First-principles data

1. hydroxylated α-Al2O3(0001) with 5.1 terminal OH and 5.1 bridging OH per nm², with H2O adsorbed, associative (non-dissociative) adsorption at 0.73 nm⁻²: ωB97M-V//r2SCAN+rVV10 (remark: not checked against measurements) adsorption energy (negative if bound) -0.93 eV
2. water-solvated [Sn(NH2OH)(OH)4(H2O)] complex, octahedral, singlet, ligand bound by 1 amine N, protonated at O on N; ligand, in any protonation state: hydroxylamine: B3LYP-D4/C-PCM with 12 explicit outer waters avg. d(Sn–N_amine) 2.295 Å, mean tin–oxygen distance for coordinated OH⁻ 2.053 Å, mean Sn–O(water) bond distance 2.201 Å, number of hydrogen bonds donated to outer-sphere water molecules 7, n_HB accepted from outer-shell waters 7
3. clean Ru(10-10) surface after uptake of 6.5 O atoms/nm², periodic surface cell, 0.92 nm² in area: r2SCAN+rVV10 (remark: r2SCAN+rVV10's magnetism here may be an artefact) number of broken back bonds per cell 0.0
4. S_Ru in RuAl(100) (Al-terminated, site depth 4.3 Å): r2SCAN+rVV10 on rescaled rev-vdW-DF2 geometries (remark: the same calculation in rev-vdW-DF2 missed its lab check on pure metals) ΔE for host + H2S(g) → host with S replacing one Ru + H2(g) + Ru(s) 1.66 eV
5. beta-gallium oxide (No. 12), C at an interstitial site, total magnetization (μB): 1 for q = +3, 0 for q = +2, metastable minimum for q = +2: DD-r2SCAN (remark: one charge is never the lowest (negative U)) mass-weighted atomic displacement between the relaxed +3 and +2 charge states 5.56 amu^½ Å, largest atomic displacement between the +3 and +2 charge states 0.65 Å
6. tetragonal (P42/nmc) ZrO2 with Y on 12.5% of the cation sites and compensating vacancies on 3.12% of the O sites, with the dopants clustered on neighbouring sites, σ = 0, Zr28Y4O62 supercell: LDA (remark: the same calculation in r2SCAN+rVV10 missed its lab check; the polar phase is strongly distorted) energy relative to the polar orthorhombic Pca2_1 phase -47.7 meV per formula unit
7. an extra Tl atom in amorphous Si3N4, charge +1, mean over cells: r2SCAN+rVV10 on r2SCAN geometries (remark: not checked against measurements; a learned potential made the glass; the guest binds to a flaw of the glass in some cells; a lower path may be missing) barrier for 10 Å migration out of its deepest site 6.26 eV
8. gas-phase dissociative electron attachment e⁻ + Ge(CH2SiMe3)Cl3 → Ge(CH2SiMe3)Cl2 + Cl⁻: PBE0-D3(BJ)//ωB97X-D3(BJ) (remark: not checked against measurements) thermodynamic threshold energy at 0 K 0.41 eV